We ran r2SCAN+rVV10 on a surface W atom (bonded to H and 10 W, and to C of the adsorbate; level with the adsorbate-free surface's top heavy atom; one of 2 alike) beside reacted EtI (split into C2H5 (on W) and I (on W)) on clean W(110) surface (coverage 0.88 per nm²) (remark: other products may be lower) and found that its tungsten–hydrogen bond length is 2.19 Å, its shortest W-W bond distance is 2.66 Å, its d_max(W–W) is 3.17 Å and its surface–adsorbate W–C bond length is 2.30 Å.

When B trapped at a vacancy of Al in TiAl (P4/mmm) (B next to 8 Ti and 4 Al, including the vacancy's formation, B taken from α-rhombohedral B, removed Al referred to the pure element) is calculated with PBEsol on rescaled r2SCAN geometries (remark: not checked against measurements; run without spin, though r2SCAN would give the crystal moments), the solution energy E_sol excluding zero-point energy is 1.61 eV.